Within r²SCAN, Au4Ag2Cd3 in C2/m is found to have a B0 of 100 GPa.
TaFe2 in Fd-3m was studied in GGA-PBEsol, where its B0 equals 199 GPa.
Hf6InBi in Pm-3 (on the lattice of Ti6InBi) was studied in PET-MAD-S 1.6 (machine-learned potential), where its B0 equals 202 GPa.
Within PET-MAD-S 1.6 (machine-learned potential), In3Ga2As3Sb2 in I-4m2 is found to have a B0 of 52 GPa.
Within r²SCAN, LiFe2B2 in I4/mmm is found to have a B0 of 161 GPa.
Within PET-OMAD-S (machine-learned potential), Li2ScGaSe2Te2 in P1 is found to have a B0 of 31 GPa.
WAs in P4/nmm was studied in GGA-PBEsol, where its B0 equals 204 GPa.
In5Ga2AsSb6 in R3m was studied in PET-OMat-S (machine-learned potential), where its B0 equals 38 GPa.
Mn3Se4 in Fd-3m was studied in r²SCAN (remark: not the ground state), where its B0 equals 67 GPa.
Zr3SiAs in Cmcm was studied in GGA-PBEsol, where its B0 equals 123 GPa.
Within MACE-MPA-0 (machine-learned potential), Fe5Co2Pt in I-4m2 is found to have a B0 of 198 GPa.
Y4FeZn3 in P4/mmm was studied in GGA-PBEsol, where its B0 equals 66 GPa.